Zr5Ge3 (P63/mcm): calculated and measured properties

Resistivity at 300 K: calculated: DFT-PBEsol 39.69 μΩ cm; DFT-r2SCAN 44 μΩ cm; phonons alone in r²SCAN, at 300 K 42.41 μΩ cm | experiment: 166 μΩ cm
Density: calculated: DFT-r2SCAN 7.04 g/cm³; DFT-PBEsol 7.245 g/cm³; r²SCAN+rVV10 7.1 g/cm³ | experiment: 7.29 g/cm³ (Mn5Si3 type, x-ray density)
Lattice constant a: calculated: DFT-r2SCAN 8.08 Å; DFT-HSE06 8.042 Å; revPBE 8.132 Å; vdW-DF3-opt2 8.052 Å; DFT (LDA) 7.955 Å; r²SCAN-L 8.085 Å; rVV10 8.142 Å; PBE+D3 8.015 Å; RPBE 8.146 Å; SCAN 8.065 Å; vdW-DF2 8.255 Å; r²SCAN+rVV10 8.064 Å; DFT-PBEsol 8.016 Å; DFT-PBE 8.099 Å | experiment: 7.99 Å; 7.993 Å (Mn5Si3 type)
Band gap: calculated: DFT-r2SCAN 0.00 eV; DFT-PBE 0.00 eV; MS1 0.00 eV; DFT-PBEsol 0.00 eV; r²SCAN+rVV10 0.00 eV; mBEEF 0.00 eV; SCAN 0.00 eV; WC 0.00 eV | experiment: 0 eV (metallic, no gap)
Lattice constant c: calculated: rev-vdW-DF2 5.589 Å; SCAN 5.599 Å; DFT-r2SCAN 5.618 Å; DFT-PBE 5.625 Å; r²SCAN0 5.575 Å; BEEF-vdW 5.628 Å; DFT-PBEsol 5.552 Å; DFT-HSE06 5.582 Å; OFR2 5.587 Å; PBE0 5.575 Å; rVV10 5.659 Å; HSE06+D3 5.48 Å; RPBE 5.67 Å; DFT (LDA) 5.506 Å | experiment: 5.59 Å (D8_8)